formula, theory, remark, Allen–Feldman (AF) thermal conductivity at T = 300 K [W/mK], thermal diffusivity α at 300 K [mm²/s]
Ga₃S₇ glass, r2SCAN+rVV10, a learned potential made the glass; this method failed its lab check; its conductivities tend to be low, 0.228, 0.153
"germanium-phosphorus-tellurium-sulfur glass (5 at.% Ge, 15 at.% P, 47 at.% Te and 33 at.% S)", r2SCAN+rVV10, a learned potential made the glass; the alloy has partly unmixed; this method failed its lab check; its conductivities tend to be low, 0.135, 0.110
"Si₀.₆₆N₀.₃₄:H glass (6 at.% H, 2.383 g/cm3)", r2SCAN+rVV10, a learned potential made the glass; this method failed its lab check; its conductivities tend to be low, 0.805, 0.457
amorphous Zr44Hf37Ta19 oxide, r2SCAN+rVV10, a learned potential made the glass; this method failed its lab check; its conductivities tend to be low, 0.901, 0.357